Crystal, Symmetry, Theory, Shear modulus [GPa], Young's modulus [GPa]
Ca2FeMoO6, P21/c, DFT-r2SCAN, 83, 215
Mn₃NiP₂, "Pmc2₁, No. 26", DFT-r2SCAN, 68, 167